Calculated properties

When the (110) surface of Lu2Ni2O7 (Fd-3m) (no spin) is calculated with r²SCAN+U, the ionization potential is 4.73 eV.
When a (010)-oriented Al<sub>2</sub>Ge<sub>2</sub>S<sub>7</sub> surface (Pmn2<sub>1</sub>) is calculated with r²SCAN, the ionization potential is 6.91 eV.
We ran r²SCAN on a (0001)-oriented SnGeO<sub>3</sub> surface (R-3) and found that its ionization potential is 5.50 eV.
When a (010)-oriented AlGe<sub>2</sub>As surface (Pmn2<sub>1</sub>) is calculated with r²SCAN, the ionization potential is 4.73 eV.
When a (100)-oriented RbAgCdTe<sub>2</sub> surface (Pnma) is calculated with r²SCAN+rVV10, the ionization potential is 3.27 eV.
When the (102) facet of AlBe2AgTe4 (I-42m) is calculated with r²SCAN, the ionization potential is 5.37 eV.
When a (0001)-oriented tristrontium diarsenate surface (R-3m) is calculated with r²SCAN, the ionization potential is 4.89 eV.
When a (10-10)-oriented caesium metagermanate surface (P6<sub>3</sub>) is calculated with GGA-PBEsol, the ionization potential is 3.20 eV.
We ran r²SCAN+rVV10 on the (110) surface of InN (F-43m) and found that its ionization potential is 5.33 eV.
When a (100)-oriented HfW<sub>2</sub>N<sub>4</sub> surface (Pnnm) is calculated with r²SCAN, the ionization potential is 2.70 eV.
When the (101) surface of ZnB2Se4 (I-42m) is calculated with r²SCAN+rVV10, the ionization potential is 5.65 eV.
We ran r²SCAN on a (100)-oriented TlTaO<sub>3</sub> surface (P2<sub>1</sub>/c) and found that its ionization potential is 5.70 eV.
When the (001) surface of Cs3LiHfO4 (P21/m) is calculated with r²SCAN, the ionization potential is 3.46 eV.
We ran r²SCAN+rVV10 on a (100)-oriented ordered Sn<sub>0.5</sub>Ge<sub>0.5</sub>S surface (P2<sub>1</sub>/m) and found that its ionization potential is 4.81 eV.
When a (130)-oriented bismuth silicon oxide surface (I-4) is calculated with r²SCAN, the ionization potential is 4.75 eV.
We ran r²SCAN on a (011)-oriented lithium metavanadate surface (P2<sub>1</sub>/c) and found that its ionization potential is 8.50 eV.
When the (0001) surface of Ni2O3 (R-3c) is calculated with r²SCAN, the ionization potential is 5.39 eV.
When a (11-1)-oriented aluminium antimonate surface (P2/c) is calculated with r²SCAN, the ionization potential is 7.43 eV.
We ran r²SCAN+rVV10 on a (0001)-oriented KLiZn<sub>2</sub>As<sub>2</sub> surface (P-3m1) and found that its ionization potential is 3.79 eV.
When a (11-20)-oriented GaSiCN surface (R3m) is calculated with r²SCAN, the ionization potential is 5.37 eV.
When a (101)-oriented Cs<sub>2</sub>LiBiO<sub>3</sub> surface (Pnma) is calculated with r²SCAN, the ionization potential is 3.37 eV.
We ran r²SCAN on a (0001)-oriented Ca<sub>3</sub>Mg<sub>2</sub>Cu<sub>2</sub>Sb<sub>4</sub> surface (P-3m1) and found that its ionization potential is 2.86 eV.
When the (0001) surface of MgH2 (P-3m1) is calculated with r²SCAN+rVV10, the ionization potential is 6.87 eV.
We ran r²SCAN on a (100)-oriented normal spinel magnesium aluminium oxide surface and found that its ionization potential is 6.53 eV.